DFT results

crystal & space group & system & theory & remark & result & experiment \\
\hline
TaNbN$_{2}$ & No. 5 & - & PET-MAD-S 1.6 (machine-learned potential) & without LO-TO splitting & highest zone-center phonon 706 cm⁻¹ & - \\
4H-Ge & P63/mmc & +1.5% biaxial strain in the (0001) plane & LDA & without LO-TO splitting & highest zone-center phonon 277 cm⁻¹ & unstrained Ge (diamond, Fd-3m): highest zone-centre phonon 300.7 cm⁻¹ (single crystal, 298 K, Raman scattering) \\
Ir$_{2}$ZnSi$_{2}$ & No. 164 & +1% isotropic strain within the (0001) plane & optB88-vdW & - & theoretical band gap 0.00 eV & - \\
Na$_{2}$TaNbO$_{6}$ & No. 148 & - & HSE & - & theoretical band gap 3.68 eV & - \\
IrWO$_{5}$ & No. 38 & uniaxially strained by +2% along [010], zero transverse strain & r²SCAN & - & density of states within about 0.2 eV of the Fermi level 0.230 states/eV per atom; energy relative to the unstrained cell 6.840 meV/atom; uniaxial stress, positive in tension 8.242 GPa & - \\
Pb$_{2}$TiSnO$_{6}$ & No. 225 & +1% [110] uniaxial strain & GGA-PBEsol & - & density 8.780 g/cm³; mean distance to the nearest neighbour 2.120 Å; shortest distance from O to its first shell of neighbours 1.945 Å; longest distance from O to its first shell of neighbours 2.053 Å; mean transverse strain -0.333 % & - \\
Sn$_{2}$GeSi$_{3}$N$_{8}$ & No. 6 & -2.4% [001] uniaxial strain & r²SCAN & - & volume 12.2 Å³ per atom & - \\
SnGeSi$_{4}$ & No. 8 & +2.4% [100] uniaxial strain & GGA-PBE & - & density of states within about 0.4 eV of the Fermi level 0.048 states/eV per atom & - \\